According to HSE, the N_O defect in m-hafnia (O site surrounded by 4 Hf atoms averaging 2.20 Å away, m_tot(q = 0) = 1 μB, m_tot(q = -1) = 0 μB, q = 0 not in its ground-state configuration) (remark: one charge is never the lowest (negative U); the host also self-traps holes; such energies were too low in their lab check) has an Eem^vert (h⁺ capture, initial q = -1) of 0.36 eV and a vertical optical transition energy for hole ionization at q = 0 of 2.75 eV.
According to r²SCAN, the Si_N defect in beta-silicon nitride (space group P6_3/m, no. 176) (N sublattice position coordinated by 3 Si atoms, mean separation 1.73 Å, total spin magnetization 0 μB (charge state +1), 1 μB (charge state 0)) (remark: one charge is never the lowest (negative U); such energies were too low in their lab check) has a vertical emission energy for radiative electron capture at charge state +1 of 0.69 eV, a vertical defect-to-conduction-band transition energy, initial charge 0 of 3.30 eV, an Eem^vert (h⁺ capture, initial q = 0) of 1.69 eV and a vertical optical transition energy for hole ionization at q = +1 of 4.30 eV.